Computed values

| crystal | space group | theory | result |
|---|---|---|---|
| trigonal Zn₇BeTeSe₇ | #156 | DFT (r2SCAN) | net spin moment 0.00 Bohr magnetons per atom |
| tetragonal Zr₈RuRh₃Cu₄Sn₈ | #81 | DFT (r2SCAN) | volumetric mass density 7.89 g/cc; E_compound − E_competing phases -19 meV/atom; crystal binding energy relative to isolated atoms 5.22 eV/atom; density of states at the Fermi level 0.48 per eV per atom |